DFT results

[r2SCAN+rVV10] unsupported (110) nanosheet comprising 6 cationic layers of t-ZrO2 (P42/nmc), indexed with a = 3.6 Å, b = 3.6 Å, c = 5.2 Å, clean (2×1) slab, symmetry fixed (remark: not checked against measurements; keeps its phase only while its symmetry is held): bond length averaged over cation layer 1 as counted from each of the two surfaces = 2.083 Å, bond length averaged over cation layer 2 as counted from each of the two surfaces = 2.137 Å, bond length averaged over cation layer 3 as counted from each of the two surfaces = 2.152 Å
[r2SCAN+rVV10] unsupported (101) nanosheet comprising 5 cationic layers of t-HfO2 (P42/nmc), H2O adsorbed on both surfaces at 2 per 45 Å² each, indexed to lattice parameters 3.6, 3.6 and 5.2 Å (remark: not checked against measurements; it may have no barrier to the lower form; only metastable): bond length averaged over cation layer 1 as counted from each of the two surfaces = 2.113 Å, bond length averaged over cation layer 2 as counted from each of the two surfaces = 2.125 Å, bond length averaged over cation layer 3 as counted from each of the two surfaces = 2.140 Å
[r2SCAN+rVV10] free-standing rutile (P42/mnm) SnO2(001) slab with 5 cation layers, uncovered surfaces (remark: not checked against measurements): bond length averaged over cation layer 1 as counted from each of the two surfaces = 1.978 Å, bond length averaged over cation layer 2 as counted from each of the two surfaces = 2.089 Å, bond length averaged over cation layer 3 as counted from each of the two surfaces = 2.058 Å
[r2SCAN+rVV10] unsupported (101) nanosheet comprising 5 cationic layers of t-Hf0.5Zr0.5O2 (P42/nmc), alternating Hf/Zr planes, coverage of 4 O_ads (peroxo) per 45 Å² per side, indexed to a 3.6 × 3.6 × 5.2 Å cell (remark: not checked against measurements; it may have no barrier to the lower form; only metastable): average bond length in cation layer 1 from the surface with the higher vacuum level = 2.149 Å, average bond length in cation layer 2 from the surface with the higher vacuum level = 2.140 Å, average bond length in cation layer 3 from the surface with the higher vacuum level = 2.137 Å, average bond length in cation layer 4 from the surface with the higher vacuum level = 2.118 Å, average bond length in cation layer 5 from the surface with the higher vacuum level = 2.147 Å